First-principles data

Mg₃HfTi₅O₃N₆ (space group No. 12) by r²SCAN -> surface energy for the energetically favored orientation and termination 1.19 J/m², WF of the most easily formed facet in its most stable termination 1.35 eV
Li2Ca2MgSn2Te6 (space group R-3m) by r²SCAN+rVV10 -> cell volume per atom 29.0 Å³ per atom
TiAg₂Al₅ (space group No. 51) by r²SCAN -> compression modulus 109 GPa
RuO4 (space group I-43m) by r²SCAN -> volumetric mass density 3.05 g/cm³, energy relative to competing phases 64 meV atom⁻¹, cohesive energy 4.20 eV/atom; vs lab value: RuO4 (brown): density = 3.29 g/cm³
Ru₂TaIn (space group No. 225) by r²SCAN+rVV10 -> formation energy from the elements -0.44 eV/atom
sodium thioantimonate (Na₃SbS₄) (space group No. 5), (001) facet by LDA (remark: perhaps lowered by a distortion) -> specific surface energy 0.40 J/m²
yttrium metaborate (YB₃O₆) (space group No. 2), (001) facet by r²SCAN+rVV10 -> specific surface energy 0.20 J/m²
boron subarsenide (B₆As) by r²SCAN -> volumetric mass density 3.59 g/cm³, energy relative to competing phases -180 meV atom⁻¹; vs lab value: density = 3.583 g/cm³ (boron carbide type, rhombohedral, 300 K, X-ray)